Calculated properties

- O at the asymmetric 52.2° grain boundary (3 -4 0)/(2 -11 10) (Σ75) in fcc Rh, lowest-energy solute arrangement identified, 1.85 per nm²: RPBE (remark: not checked against measurements; the solute changed the boundary's structure) mean segregation energy per solute atom from the most favorable site in bulk Rh, negative if bound -1.74 eV